Simulation summary

Within r2SCAN+rVV10, MoTe2Se2Br [P-1] is found to have a quadrupole coupling size (Br) of 151 MHz and a highest NQR line (Br) of 84.6 MHz.